## Al(N(CH3)2)I adsorbed on Al-terminated Al3Ta(110)
rev-vdW-DF2 results
sum of net atomic Bader charges over the adsorbate: -0.39 e
adsorbate-induced work function change, one adsorbate per 1.4 nm²: -0.17 eV
ω_max of the adsorbate (harmonic): 2975 cm-1

## Sc(CH3C(CH2)CH3)Cl2/Al3Sc(111) (Al/Sc-terminated)
rev-vdW-DF2 results
sum of net atomic Bader charges over the adsorbate: -0.05 e
adsorbate-induced work function change, one adsorbate per 1.16 nm²: -0.70 eV
ω_max of the adsorbate (harmonic): 3079 cm-1

## Mo(CO)6 adsorption complex on clean Rh(111), molecular adsorbate, areal density 1.01 nm⁻²
r2SCAN+rVV10 results
remark: at best metastable, as a reacted form is lower in r2SCAN+rVV10
adsorbate charge state from Bader charge analysis (net charge, electron gain negative): -0.08 e
adsorption-induced work function change: -0.49 eV

## atomic bromine adsorbed on molybdenum (110) with nitrogen preadsorbed at 8.0 atoms/nm², supercell area of 1.12 nm²
rev-vdW-DF2 results
sum of net atomic Bader charges over the adsorbate: -0.38 e
work function change upon adsorption, ΔΦ: -0.05 eV
ω_max of the adsorbate (harmonic): 164 cm-1

## SiHCl* on ScSi(010) (Sc/Si termination, cell with c < a < b)
rev-vdW-DF2 results
remark: some starts fell apart, so it may be short-lived
sum of net atomic Bader charges over the adsorbate: -1.18 e
adsorbate-induced work function change, one adsorbate per 1.16 nm²: 1.29 eV
ω_max of the adsorbate (harmonic): 1350 cm-1

## SiH2(NEt2)2 adsorbed on Ru(0001), with a full layer of H in fcc hollows, molecular adsorbate, areal density 0.63 nm⁻²
r2SCAN+rVV10 results
remark: at best metastable, as a reacted form is lower in r2SCAN+rVV10
adsorbate charge state from Bader charge analysis (net charge, electron gain negative): 0.31 e
adsorption-induced work function change: -1.01 eV

## COS adsorption complex on OH-covered amorphous Al2O3, with 7.2 OH groups/nm², molecular adsorbate, areal density 0.90 nm⁻²
r2SCAN+rVV10 results
remark: one small patch, and a learned potential made the glass; the surface is metastable, as it has a lower form
adsorbate charge state from Bader charge analysis (net charge, electron gain negative): 0.00 e
ΔE_vac on adsorption: 0.05 eV

## Al(CH3CH(CH2)CH3)2 adsorbed on Al-terminated RuAl(100)
rev-vdW-DF2 results
sum of net atomic Bader charges over the adsorbate: 0.21 e
adsorbate-induced work function change, one adsorbate per 1.07 nm²: -0.20 eV
ω_max of the adsorbate (harmonic): 2995 cm-1

## Hf(HN(CH3)2)(N(CH3)2)N adsorbed on Hf/N-terminated HfN(100)
rev-vdW-DF2 results
remark: the program warned about an electronic state
sum of net atomic Bader charges over the adsorbate: -0.50 e
adsorbate-induced work function change, one adsorbate per 1.03 nm²: -0.70 eV
ω_max of the adsorbate (harmonic): 3142 cm-1

## NH3 on alpha-cristobalite SiO2(101) bearing 4.9 surface Si-H bonds per nm², molecular adsorbate, areal density 0.61 nm⁻²
r2SCAN+rVV10 results
adsorbate charge state from Bader charge analysis (net charge, electron gain negative): 0.01 e
ΔE_vac on adsorption: -0.18 eV

## TaCl5 on NH2/H-terminated Si(100)-(2×1), one of each per dimer, with the NH2 groups all on one side of the dimer row, molecular adsorbate, areal density 0.85 nm⁻²
r2SCAN+rVV10 results
adsorbate charge state from Bader charge analysis (net charge, electron gain negative): -0.17 e
ΔE_vac on adsorption: 0.88 eV

## atomic O adsorbed on GaN(10-10), with one F on each top Ga and one H on each top N, θ = 1.01 nm⁻²
r2SCAN+rVV10 results
remark: a bond of the surface opens
adsorbate charge state from Bader charge analysis (net charge, electron gain negative): -0.77 e
ΔE_vac on adsorption: 0.32 eV
absolute Hirshfeld spin moment of the adsorbate: 0.00 μB

## C2H6 adsorbate on 4H-SiC(0001) with a complete Si–H termination layer, molecular adsorbate, areal density 1.02 nm⁻²
r2SCAN+rVV10 results
adsorbate charge state from Bader charge analysis (net charge, electron gain negative): -0.01 e
ΔE_vac on adsorption: -0.02 eV

## H2O adsorption complex on clean Cu(100), molecular adsorbate, areal density 0.99 nm⁻²
r2SCAN+rVV10 results
adsorbate charge state from Bader charge analysis (net charge, electron gain negative): 0.01 e
adsorption-induced work function change: -0.45 eV

## SiMe3Cl adsorbed on Si0.5Ge0.5(100)-(2×1), with one H on each dimer atom, molecular adsorbate, areal density 0.82 nm⁻²
r2SCAN+rVV10 results
remark: one random arrangement of the alloy
adsorbate charge state from Bader charge analysis (net charge, electron gain negative): -0.01 e
ΔE_vac on adsorption: -0.31 eV

## OH adsorbed on the Si-terminated (10-11) surface of hexagonal MoSi2
rev-vdW-DF2 results
sum of net atomic Bader charges over the adsorbate: -0.80 e
adsorbate-induced work function change, one adsorbate per 1.07 nm²: -0.24 eV
ω_max of the adsorbate (harmonic): 3518 cm-1